DD-PBE0 on HSE06 geometries run on anatase TiO₂, Co_Ti, q = 0, S = 1/2, approximately C_2v symmetry (remark: a lower, rearranged state exists) finished: N↑ − N↓ summed over all Co atoms = 0.85 electrons, N↑ − N↓ summed over all O atoms = 0.15 electrons, N↑ − N↓ summed over all Ti atoms = 0.00 electrons
DD-PBE0 on HSE06 geometries run on cubic MgO (Fm3̄m), Co_Mg, charge -1, spin 1, about Oh symmetry finished: N↑ − N↓ summed over all Co atoms = 1.92 electrons, N↑ − N↓ summed over all Mg atoms = -0.01 electrons, N↑ − N↓ summed over all O atoms = 0.09 electrons